PET-OMat-S (machine-learned potential) gives Ga7P2As2Sb3 (R3m) (remark: without LO-TO splitting) a highest zone-center phonon frequency of 334 cm⁻¹.
DFT (LDA) predicts that NaCaScF6 (sodium calcium scandium fluoride) (P3) (remark: doubtful) has a mean electron effective mass of 4.92 electron masses.
TM gives LiZn2InO4 (I-42m) (remark: doubtful: it includes the strain energy of another functional's geometry) a formation energy of -1.58 eV per atom.
DFT (r2SCAN) gives MnP-type NiSi (Pnma) an electron-phonon coupling constant λ of 0.229 and an electrons' mean free path at 300 K of 14.32 nm.